{"formula": "InAg2 (010)", "sg": "Pnma, #62", "case": "6.3 Å thick film", "xc": "HISS", "remark": "doubtful: it includes the strain energy of another functional's geometry", "specific surface energy [J/m2]": 0.81}
{"formula": "CrLiRb2I6 (10-10)", "sg": "P-3m1, #164", "case": "20.5 Å thick film", "xc": "HSE06", "specific surface energy [J/m2]": 0.06}
{"formula": "Sr2Sb2Te (100)", "sg": "I4/mmm, #139", "case": "4.3 Å thick film", "xc": "HSE06", "remark": "doubtful: it includes the strain energy of another functional's geometry", "specific surface energy [J/m2]": 0.29}
{"formula": "AgAsO3", "sg": "C2/m", "case": "(110) surface, 4.1 Å film", "xc": "LDA", "specific surface energy [J/m2]": 0.60}
{"formula": "Ag3Au8 (100)", "sg": "C2/m, #12", "case": "13.2 Å thick film", "xc": "PET-OMat-S (machine-learned potential)", "specific surface energy [J/m2]": 0.89}
{"formula": "GaZr2 (10-10)", "sg": "P6_3/mmc, #194", "case": "8.3 Å thick film", "xc": "r2SCAN", "specific surface energy [J/m2]": 2.02}
{"formula": "Nb6NiCu", "sg": "I4/mmm", "case": "(100) surface, 4.6 Å film", "xc": "r2SCAN+rVV10", "specific surface energy [J/m2]": 2.42}
{"formula": "Ga4ZnMg5 (110)", "sg": "P4/mmm, #123", "case": "4.7 Å thick film", "xc": "LDA", "remark": "doubtful: it includes the strain energy of another functional's geometry", "specific surface energy [J/m2]": 0.87}
{"formula": "NiCo2Fe2 (110)", "sg": "I4mm, #107", "case": "5.2 Å thick film", "xc": "r2SCAN", "specific surface energy [J/m2]": 2.45}
{"formula": "InPtTh (10-10)", "sg": "P-62m, #189", "case": "13.0 Å thick film", "xc": "N12", "remark": "doubtful: it includes the strain energy of another functional's geometry", "specific surface energy [J/m2]": 1.58}
{"formula": "InSn5", "sg": "Cmmm", "case": "(010) surface, 21.6 Å film", "xc": "LDA", "remark": "doubtful: it includes the strain energy of another functional's geometry", "specific surface energy [J/m2]": 0.67}
{"formula": "ThCr2Si2-type Ir2GdSi2 (100)", "case": "6.1 Å thick film", "xc": "HSE06", "remark": "not the ground state; doubtful: it includes the strain energy of another functional's geometry", "specific surface energy [J/m2]": 2.29}
{"formula": "GaCo2Nb2Sb (110)", "sg": "I-42d, #122", "case": "4.1 Å thick film", "xc": "LDA", "remark": "doubtful: it includes the strain energy of another functional's geometry", "specific surface energy [J/m2]": 2.43}
{"formula": "Ni3Fr2Te4 (110)", "sg": "Fmmm, #69", "case": "8.6 Å thick film", "xc": "HISS", "remark": "doubtful: it includes the strain energy of another functional's geometry", "specific surface energy [J/m2]": 0.63}
{"formula": "Hg2Cd2MgTe5 (11-20)", "sg": "R3m, #160", "case": "9.2 Å thick film", "xc": "r2SCAN+D4", "remark": "doubtful: it includes the strain energy of another functional's geometry", "specific surface energy [J/m2]": 0.31}
{"formula": "ZrNi4P2", "sg": "P42/mnm", "case": "(001) surface, 3.5 Å film", "xc": "HSE06", "remark": "doubtful: it includes the strain energy of another functional's geometry", "specific surface energy [J/m2]": 2.02}